Calculated properties

NbPdAl intermetallic (I4mm, tetragonal) / RPA@r²SCAN / energy of formation: -0.60 eV per atom
SrSn4Se2S3 (Immm, orthorhombic) / vdW-DF2 / energy of formation: -0.89 eV per atom
Cs4SiCN4 (C2/m, monoclinic) / DFT-r2SCAN / energy of formation: -0.38 eV per atom
Mo4ZnGeC2 (P-6m2, hexagonal) / TM / energy of formation: -0.12 eV per atom
Ga2Al2PSb3 (Amm2, orthorhombic) / DFT-PBEsol / energy of formation: -0.16 eV per atom
CuSi2P3 (Imm2, orthorhombic) / AM05 / energy of formation: -0.19 eV per atom
IrPd2Al4 intermetallic (Cmmm, orthorhombic) / DFT-r2SCAN / energy of formation: -0.85 eV per atom
SrMgAl2 intermetallic (R3m, rhombohedral) / DFT-HSE06 (remark: doubtful: it includes the strain energy of another functional's geometry) / energy of formation: -0.09 eV per atom
La4Zn2O (I4/mmm) / MACE-MPA-0 (machine-learned potential) / energy of formation: -0.98 eV per atom
yttrium platinum nitride Y2PtN2 (I4/mmm, tetragonal) / DFT-PBEsol / energy of formation: -1.54 eV per atom
AgCuAsO4 (I-4, tetragonal) / SevenNet-0 (machine-learned potential) / energy of formation: -0.80 eV per atom
CaPbSeO6 (P312, trigonal) / DFT (LDA) (remark: doubtful: it includes the strain energy of another functional's geometry) / energy of formation: -1.63 eV per atom